crystal, functional, W_sep [J m⁻²], d_min (film–substrate) [angstrom], work function difference (film minus the substrate) [eV]
C2/m CoGe(001) on P4/mmm MnPd(110), r2SCAN+rVV10, 3.41, 2.39, -0.173